Mg₉InGa₂ [P4/mmm], substitutional Ge on the Ga site, dopant: Ge, 12.5%
functional: HSE06 hybrid DFT
electronic DOS in a window of about ±0.4 eV centered on the Fermi energy: 0.345 states/eV per atom

Y₂Nb₂C₃ [P1̄], neutral C vacancy defect (next to 2 Nb), 35-atom supercell
functional: HISS
electronic DOS in a window of about ±0.4 eV centered on the Fermi energy: 0.374 states/eV per atom